Relaxed structures from a DFT study of one Pb atom on free-standing monolayer h-BN with a four-atom hole (one N and its three neighbours) whose 6 rim atoms are replaced by O

They can include metastable forms and reference structures, such as a clean host or a free molecule. Learned potentials proposed many of the starting structures, and made any amorphous part.

A slab (B33N29O6Pb), relaxed in r2SCAN+rVV10:
69
Lattice="14.9964 0 0 -7.4982 12.9873 0 0 0 14" pbc="T T F"
N -1.254 6.507 6.835
N 1.252 6.508 6.836
B -0.001 7.221 6.808
N -2.49 8.648 6.832
N 2.488 8.648 6.834
N -0.001 8.658 6.78
B -1.246 9.376 6.806
B 1.243 9.376 6.807
N -1.237 10.819 6.833
N 1.235 10.819 6.834
N 7.497 0.003 6.917
B -1.26 5.08 6.917
B 1.257 5.08 6.917
N 3.75 6.492 6.918
N 11.244 6.492 6.916
B -2.503 7.213 6.855
B 2.501 7.213 6.856
B -3.729 9.357 6.91
B 3.726 9.357 6.912
N -3.695 10.791 6.943
N 3.693 10.791 6.946
B -2.47 11.537 6.911
B -0.001 11.547 6.855
B 2.468 11.537 6.913
B 6.248 0.723 6.965
B 8.746 0.723 6.966
N 6.234 2.163 7.011
N 8.76 2.163 7.012
B 4.963 2.866 7.033
B 7.497 2.885 7.014
B 10.031 2.866 7.033
N -2.497 4.339 6.981
N 2.495 4.339 6.981
N 4.99 4.318 7.012
N 7.497 4.329 7.023
N 10.004 4.318 7.012
N -0.001 4.393 6.953
B 3.749 5.051 6.967
B 6.246 5.051 7.014
B 8.748 5.051 7.014
B 11.245 5.051 6.966
N 6.253 6.506 7.01
N 8.741 6.506 7.009
B 4.998 7.214 6.964
B 9.996 7.214 6.962
B 7.497 7.255 7.028
N -4.99 8.656 6.973
N 4.987 8.656 6.975
N -2.494 12.979 6.976
N 2.491 12.979 6.978
B 3.737 0.672 7.075
B 11.257 0.672 7.079
N 3.686 2.129 7.078
N 11.308 2.129 7.08
B 2.45 2.902 7.083
B 12.544 2.902 7.084
B -0.001 2.988 7.102
N 7.497 8.729 7.071
B 6.21 9.414 7.073
B 8.784 9.414 7.07
B -4.912 11.493 7.084
B 4.91 11.493 7.089
Pb -0.001 0 7.221
O -1.202 2.314 7.18
O 1.2 2.314 7.179
O -6.097 10.791 7.155
O 6.094 10.791 7.16
O -4.896 12.87 7.16
O 4.893 12.87 7.166

A slab (B33N29O6Pb), relaxed in r2SCAN+rVV10:
69
Lattice="14.9964 0 0 -7.4982 12.9873 0 0 0 14" pbc="T T F"
B 3.703 0.664 5.795
B 6.228 0.712 5.791
B 8.737 0.711 5.791
B 11.268 0.659 5.779
N 3.67 2.119 5.786
N 11.295 2.118 5.776
O -1.217 2.248 5.764
O 1.185 2.241 5.806
N 6.218 2.154 5.788
N 8.747 2.153 5.786
B -0.024 2.921 5.79
B 2.426 2.876 5.798
B 4.947 2.857 5.788
B 7.483 2.875 5.787
B 10.02 2.855 5.782
B 12.542 2.872 5.775
N 2.475 4.318 5.788
N 4.974 4.309 5.788
N 7.482 4.321 5.785
N 9.991 4.308 5.782
N 12.489 4.319 5.781
N -0.016 4.351 5.781
B 3.73 5.038 5.79
B 6.231 5.044 5.787
B 8.734 5.043 5.784
B 11.235 5.038 5.784
B -1.269 5.057 5.784
B 1.235 5.057 5.791
N -1.267 6.492 5.788
N 1.235 6.492 5.795
N 3.735 6.483 5.793
N 6.238 6.499 5.786
N 8.726 6.499 5.782
N 11.229 6.484 5.784
B -2.517 7.205 5.788
B -0.016 7.21 5.794
B 2.484 7.206 5.797
B 4.984 7.212 5.791
B 9.98 7.212 5.783
B 7.482 7.251 5.782
N -2.51 8.644 5.788
N -0.017 8.649 5.798
N 2.477 8.644 5.801
N 4.979 8.657 5.79
N 7.482 8.724 5.775
N 9.984 8.657 5.78
B -3.754 9.361 5.784
B -1.263 9.369 5.795
B 1.23 9.369 5.801
B 3.721 9.362 5.798
B 6.205 9.429 5.779
B 8.758 9.427 5.774
O -6.16 10.81 5.761
N -3.738 10.799 5.781
N -1.259 10.811 5.795
N 1.226 10.811 5.801
N 3.706 10.798 5.797
O 6.128 10.81 5.766
B -4.98 11.507 5.787
B -2.501 11.529 5.791
B -0.016 11.537 5.798
B 2.469 11.529 5.798
B 4.949 11.516 5.779
O -4.965 12.893 5.798
O 4.927 12.89 5.765
N -2.521 12.972 5.787
N -0.017 12.981 5.794
N 2.488 12.972 5.791
Pb 1.012 0.597 8.239
